Simulation summary

* ordered IrGa<sub>0.75</sub>Al<sub>0.25</sub> (space group P4/mmm), Ir<sub>Al</sub><sup>0</sup>, calculated in a cell of 32 atoms: DFT (r2SCAN) density of states within about 0.4 eV of the Fermi level 0.389 states/eV per atom
* InCuGa2O4 (space group P-6m2): SevenNet-0 (machine-learned potential) (remark: without LO-TO splitting) top optical phonon 675 cm-1